Simulation summary

Calculations on RbLi₂ScCl₆ [No. 148] with r²SCAN+rVV10 yield a computed bandgap energy of 4.54 eV.

Calculations on Cr₃S₄ [No. 176] with r²SCAN yield a computed bandgap energy of 0.00 eV.

Calculations on Ba₅I₂O₁₂ [No. 62] with r²SCAN yield a computed bandgap energy of 3.50 eV.

With r²SCAN+rVV10, we obtain for Rb2PtI4Br2 [I4/mmm] a computed bandgap energy of 0.45 eV.

Calculations on π-gadolinium orthoborate [No. 15] with HSE06 yield a computed bandgap energy of 6.99 eV.

Calculations on Sc₄C₂SeS [No. 187] with HSE06 yield a computed bandgap energy of 0.13 eV.

With r²SCAN+U, we obtain for CaCu₂F₆ [No. 139] a computed bandgap energy of 2.58 eV.

Calculations on Fe₁₃O₁₄ [No. 148] with HSE06 yield a computed bandgap energy of 0.86 eV.

Calculations on C₃H₈O₆P₂Zn [No. 14] with HSE06 yield a computed bandgap energy of 7.07 eV.

Calculations on Cs₂KCoCl₆ [No. 71] with r²SCAN+U+rVV10 yield a computed bandgap energy of 1.24 eV.

Calculations on Sn₅(PO₄)₆ [No. 148] with HSE06 yield a computed bandgap energy of 5.31 eV.

Calculations on Ra₂AmNbO₆ [No. 225] with HSE06 yield a computed bandgap energy of 2.50 eV.

Calculations on BaSrSn [No. 62] with HSE06 yield a computed bandgap energy of 0.46 eV.

Calculations on Mg₅Bi₂ [No. 15] with HSE06 yield a computed bandgap energy of 0.00 eV.

With HSE06, we obtain for CsAgPuS₃ [No. 63] a computed bandgap energy of 1.34 eV.

Calculations on GaCr₂Se₄ [No. 227] with HSE06 yield a computed bandgap energy of 0.00 eV.

With HSE06, we obtain for C₂₄H₃₂N₈O₆S₂ [No. 2] a computed bandgap energy of 4.42 eV.

With HSE06, we obtain for SrPbCdO₄ [No. 10] a computed bandgap energy of 2.08 eV.

Calculations on PdTeSe₄ [No. 12] with HSE06 yield a computed bandgap energy of 0.00 eV.

With HSE06, we obtain for Ca₂PbGeCl₈ [No. 10] a computed bandgap energy of 4.14 eV.

With HSE06, we obtain for NiTeO4 [P21/c] a computed bandgap energy of 2.68 eV.

With r²SCAN, we obtain for Sr₃Ir₄In₄ [No. 217] a computed bandgap energy of 0.00 eV.

With HSE06, we obtain for Rb₂Mn₂US₆ [No. 12] a computed bandgap energy of 0.06 eV.

With HSE06, we obtain for C₁₁H₁₁ClN₂O [No. 4] a computed bandgap energy of 3.61 eV.

Calculations on SrCePd₂Sn₄ [No. 38] with r²SCAN yield a computed bandgap energy of 0.00 eV.

With HSE06, we obtain for anti-PbCl2-type dirubidium sulfide a computed bandgap energy of 3.12 eV.

With r²SCAN, we obtain for α-V₅As₃ a computed bandgap energy of 0.00 eV.

Calculations on K2SrNpSe4 [P2/m] with HSE06 yield a computed bandgap energy of 2.14 eV.

With r²SCAN, we obtain for EuMgGe [No. 62] a computed bandgap energy of 0.00 eV.

With HSE06, we obtain for HgGeSe [No. 11] a computed bandgap energy of 0.00 eV.

With r²SCAN, we obtain for ordered Rb₀.₅K₀.₅N₃ [No. 97] a computed bandgap energy of 4.69 eV.

Calculations on NbVCoPt [No. 47] with r²SCAN yield a computed bandgap energy of 0.00 eV.